DFT results

At the RPBE//rev-vdW-DF2 level, CH3* dissociating into CH2* and H* on Co/Si-terminated CoSi (100) precovered with 6.8 CH3 per square nanometre (surface cell area 1.17 nm²) (remark: the layer rearranges into a higher form than its reference, and a lower one may exist) shows an activation barrier relative to the adsorbed reactant of 0.53 eV and a reverse activation barrier from the separately adsorbed products of 0.14 eV.

According to optB88-vdW//rev-vdW-DF2, the reaction CHCCHCHCHC* → CHCCH* + CHCHC* on N/Ti-terminated TiN(100) (remark: the same calculation in rev-vdW-DF2 missed its lab check) has an activation barrier relative to the adsorbed reactant of 1.50 eV.